Simulation summary

When the (B$_\text{Si}$–C$_\text{Si}$) defect complex in beta-silicon nitride (charge +1, spin 1, about Cs symmetry, nucleus: N with 1 B at 1.61 Å and 1 Si at 1.81 Å, with the most spin) is calculated with PBEsol on HSE06 geometries, the isotropic ¹⁴N hfcc is 18.6 MHz, the axial part b of the ¹⁴N hyperfine interaction (A∥ = a$_{iso}$ + 2b) is -16.9 MHz, the ¹⁴N quadrupole coupling constant e²qQ/h is -2.31 MHz and the net spin within the atom's Voronoi cell is 1.334 electrons.